Calculated properties

With DFT-HSE06, we obtain for an isolated sheet of PtHf₂S₃Se₃ a VBM depth below vacuum of 6.2 eV. Calculations on a (010)-oriented Ba₂Si surface (space group Pnma) (7.9 Å thick) with HSEsol yield a VBM depth below vacuum of 2.3 eV. With DFT-HSE06, we obtain for a (100)-oriented HgPdCs₂Cl₆ surface (space group I4/mmm) (3.7 Å thick) a VBM depth below vacuum of 6.6 eV. With DFT-PBEsol, we obtain for a (100)-oriented GeO₂ surface (space group Pna2₁) (5.2 Å thick) a VBM depth below vacuum of 8.1 eV. With HISS, we obtain for the (110) surface of K3BAs2 (space group C2/c) (12.6 Å film) a VBM depth below vacuum of 3.3 eV. With DFT (LDA), we obtain for a (110)-oriented CdPb₂SeTe₂ surface (space group C2/m) (4.2 Å thick) a VBM depth below vacuum of 5.1 eV. With DFT (LDA), we obtain for a (110)-oriented In₂GeTe surface (space group I4̄2d) (4.5 Å thick) a VBM depth below vacuum of 5.1 eV. With DFT-r2SCAN, we obtain for a (110)-oriented AgYBaSe₃ surface (space group Cmcm) (8.1 Å thick) a VBM depth below vacuum of 4.9 eV. Calculations on a (100)-oriented SnK₂Br₄ surface (space group C2/m) (18.6 Å thick) with DFT-PBEsol yield a VBM depth below vacuum of 5.0 eV. Calculations on a (010)-oriented HfGeN₂O surface (space group Cc) (6.2 Å thick) with DFT (LDA) (remark: doubtful: the cells may differ in a second way, such as a distortion that only some of them made, so their differences needn't come from the stated change) yield a VBM depth below vacuum of 5.8 eV. With r2SCAN+D3(BJ), we obtain for an isolated sheet of ThOHCl (space group R3̄m) (N = 3 layers) a VBM depth below vacuum of 8.0 eV. Calculations on a sheet of Sn2Mo2S5Se3 (space group Cm) (2 layers) with HISS (remark: doubtful) yield a VBM depth below vacuum of 5.8 eV. With DFT-HSE06, we obtain for a (100)-oriented Hg₃STe₂ surface (space group Imm2) (11.2 Å thick) a VBM depth below vacuum of 5.5 eV. Calculations on a film, in (100) orientation, of TiGeO₄ (about 9 Å thick, orientation given in the ordered crystal's axes, with hafnium in place of the outermost titanium) with TM yield a VBM depth below vacuum of 6.3 eV. Calculations on an isolated sheet of Sn₅Ge₃O₈ (space group Pmm2) (N = 2 layers) with rev-vdW-DF2 (remark: doubtful) yield a VBM depth below vacuum of 4.7 eV. With DFT-r2SCAN, we obtain for a (110)-oriented GaRbCs₂F₆ surface (space group Fm3̄m) (12.9 Å thick) a VBM depth below vacuum of 7.3 eV. With DFT (LDA), we obtain for a film, in (100) orientation, of CuAsSe₂ (about 8 Å thick, orientation given in the ordered crystal's axes, with phosphorus in place of the outermost arsenic) a VBM depth below vacuum of 5.3 eV. Calculations on a neutral zirconium vacancy (V_Zr) (site 2 of 2) in a sheet of Zr₂HfS₃Se₃ (calculated in a cell of 27 atoms) with DFT-r2SCAN (remark: doubtful) yield a VBM depth below vacuum of 6.6 eV. With HLE16, we obtain for a (001)-oriented ZnTl₂F₄ surface (space group I4/mmm) (20.7 Å thick) a VBM depth below vacuum of 7.4 eV. With r2SCAN+D3(BJ), we obtain for an isolated sheet of TiZr₃Se₈ (space group R3̄m) (thickness 1 layer) a VBM depth below vacuum of 5.8 eV. Calculations on a (100)-oriented ZnCd₂SeTe₂ surface (space group Cmc2₁) (19.8 Å thick) with DFT-r2SCAN yield a VBM depth below vacuum of 5.6 eV. Calculations on an isolated sheet of InSe₂ (space group C2/m) (N = 3 layers) with rVV10 yield a VBM depth below vacuum of 5.6 eV. Calculations on a (101̄1)-oriented ZnGeO₃ ilmenite surface (8.2 Å thick) with r2SCAN+D3(BJ) yield a VBM depth below vacuum of 7.4 eV. With HISS, we obtain for a (010)-oriented Cd₂MgSSe₂ surface (space group Cmc2₁) (7.3 Å thick) a VBM depth below vacuum of 6.9 eV.